Simulation summary

Q: What does r²SCAN give for the (001) face of monoclinic GaTaO4 (space group C2/m)?
A: The E_ads(H2O) on a metal or metalloid ion is -1.04 eV, the E_ads(NH3) on a metal or metalloid ion is -1.08 eV and the H2O adsorption energy minus NH3 adsorption energy on a metal/metalloid cation is 0.04 eV.

Task: estimate the r²SCAN result for the (001) face of orthorhombic Ba2SiO4 (space group Pnma).
Answer: E_ads(H2O) on a metal or metalloid ion -0.99 eV, E_ads(NH3) on a metal or metalloid ion -0.62 eV and H2O adsorption energy minus NH3 adsorption energy on a metal/metalloid cation -0.37 eV

Task: estimate the r²SCAN+U result for the (110) face of orthorhombic Y3CoO6 (space group Cmc21) (remark: with the H2O split).
Answer: E_ads(H2O) on a metal or metalloid ion -1.85 eV and H2O adsorption energy minus NH3 adsorption energy on a metal/metalloid cation -0.80 eV

Task: estimate the r²SCAN+U result for the (100) surface of CoAl2O4 (space group Fd-3m) (remark: with the H2O split).
Answer: E_ads(H2O) on a metal or metalloid ion -1.23 eV and H2O adsorption energy minus NH3 adsorption energy on a metal/metalloid cation 0.15 eV

Task: estimate the r²SCAN result for the (100) face of zircon-type GdVO4.
Answer: E_ads(H2O) on a metal or metalloid ion -0.83 eV, E_ads(NH3) on a metal or metalloid ion -0.94 eV and H2O adsorption energy minus NH3 adsorption energy on a metal/metalloid cation 0.10 eV

Q: What does r²SCAN+U give for the (100) surface of FeO (space group Immm)?
A: The E_ads(H2O) on a metal or metalloid ion is -0.50 eV, the E_ads(NH3) on a metal or metalloid ion is -0.55 eV and the H2O adsorption energy minus NH3 adsorption energy on a metal/metalloid cation is 0.05 eV.

Q: What does r²SCAN+U give for the (001) face of tetragonal SrV4O9 (space group P4/n)?
A: The E_ads(H2O) on a metal or metalloid ion is -0.81 eV, the E_ads(NH3) on a metal or metalloid ion is -0.81 eV and the H2O adsorption energy minus NH3 adsorption energy on a metal/metalloid cation is -0.01 eV.

Q: What does r²SCAN give for the (10-14) face of rhombohedral ScGa(BO3)2 (space group R-3)?
A: The E_ads(H2O) on a metal or metalloid ion is -1.35 eV, the E_ads(NH3) on a metal or metalloid ion is -1.36 eV and the H2O adsorption energy minus NH3 adsorption energy on a metal/metalloid cation is 0.00 eV.

Q: What does r²SCAN give for the (001) face of orthorhombic Sr3Fe2O5 (space group Immm) (remark: with the H2O split)?
A: The E_ads(H2O) on a metal or metalloid ion is -1.36 eV and the H2O adsorption energy minus NH3 adsorption energy on a metal/metalloid cation is -0.77 eV.

Q: What does r²SCAN+U give for the (001) face of orthorhombic SrV3O7 (space group Pmmn)?
A: The E_ads(H2O) on a metal or metalloid ion is -0.86 eV, the E_ads(CO) on a metal or metalloid ion is -0.30 eV and the CO adsorption energy minus H2O adsorption energy on a metal/metalloid cation is 0.56 eV.

Task: estimate the r²SCAN+U with 3 eV on V result for the (111) face of cubic In3VO6 (space group Ia-3) (on: cation, u: V 3) (remark: with the H2O split).
Answer: E_ads(H2O) on a metal or metalloid ion -1.93 eV

Q: What does r²SCAN+U give for the (110) surface of LiSn2VO6 (space group P21/c)?
A: The E_ads(H2O) on a metal or metalloid ion is -1.21 eV, the E_ads(NH3) on a metal or metalloid ion is -1.06 eV and the H2O adsorption energy minus NH3 adsorption energy on a metal/metalloid cation is -0.15 eV.

Q: What does r²SCAN+U give for the (100) face of monoclinic Mn2V3O8 (space group C2/m)?
A: The E_ads(H2O) on a metal or metalloid ion is -0.97 eV, the E_ads(NH3) on a metal or metalloid ion is -1.14 eV and the H2O adsorption energy minus NH3 adsorption energy on a metal/metalloid cation is 0.17 eV.

Task: estimate the r²SCAN result for the (001) surface of BaSr3Ti4O12 (space group P4/mmm) (remark: with the H2O split).
Answer: E_ads(H2O) on a metal or metalloid ion -1.17 eV and CO adsorption energy minus H2O adsorption energy on a metal/metalloid cation 0.69 eV

Task: estimate the r²SCAN result for the (021) face of monoclinic NdBiO4 (space group C2/c).
Answer: E_ads(H2O) on a metal or metalloid ion -0.75 eV, E_ads(NH3) on a metal or metalloid ion -0.71 eV and H2O adsorption energy minus NH3 adsorption energy on a metal/metalloid cation -0.05 eV

Task: estimate the r²SCAN+U result for the (120) face of orthorhombic CaVO3.
Answer: E_ads(H2O) on a metal or metalloid ion -1.07 eV, E_ads(NH3) on a metal or metalloid ion -0.97 eV and H2O adsorption energy minus NH3 adsorption energy on a metal/metalloid cation -0.10 eV

Q: What does r²SCAN+U give for the (101) surface of HfV2O6 (space group P42/mnm) (on: cation)?
A: The E_ads(H2O) on a metal or metalloid ion is -1.04 eV, the E_ads(NH3) on a metal or metalloid ion is -1.25 eV and the H2O adsorption energy minus NH3 adsorption energy on a metal/metalloid cation is 0.20 eV.

Task: estimate the r²SCAN+U result for the (11-20) face of rhombohedral BiFeO3 (on: cation) (remark: with the H2O split).
Answer: E_ads(H2O) on a metal or metalloid ion -1.58 eV and CO adsorption energy minus H2O adsorption energy on a metal/metalloid cation 1.15 eV

Task: estimate the r²SCAN result for the (001) face of tetragonal Ba2HfO4 (space group I4/mmm) (remark: with the H2O split).
Answer: E_ads(H2O) on a metal or metalloid ion -1.40 eV and H2O adsorption energy minus NH3 adsorption energy on a metal/metalloid cation -0.84 eV

Q: What does r²SCAN+U give for the (100) surface of K2Co3V2O8(OH)2 (space group C2/m)?
A: The E_ads(H2O) on a metal or metalloid ion is -1.02 eV, the E_ads(NH3) on a metal or metalloid ion is -0.75 eV and the H2O adsorption energy minus NH3 adsorption energy on a metal/metalloid cation is -0.27 eV.

Q: What does r²SCAN give for the (110) face of inverse trirutile Cr2WO6 (remark: with the H2O split)?
A: The E_ads(H2O) on a metal or metalloid ion is -2.44 eV.

Q: What does r²SCAN+U give for the (20-3) face of triclinic Fe8O9 (space group P-1)?
A: The E_ads(H2O) on a metal or metalloid ion is -0.93 eV, the E_ads(NH3) on a metal or metalloid ion is -0.82 eV and the H2O adsorption energy minus NH3 adsorption energy on a metal/metalloid cation is -0.10 eV.

Q: What does r²SCAN give for the (11-1) face of monoclinic PbZrO4 (space group P2/c) (on: cation) (remark: with the H2O split)?
A: The E_ads(H2O) on a metal or metalloid ion is -1.62 eV and the H2O adsorption energy minus NH3 adsorption energy on a metal/metalloid cation is 0.00 eV.

Q: What does r²SCAN give for the (110) surface of SrGa2B2O7 (space group Cmcm) (remark: with the H2O split)?
A: The E_ads(H2O) on a metal or metalloid ion is -1.50 eV.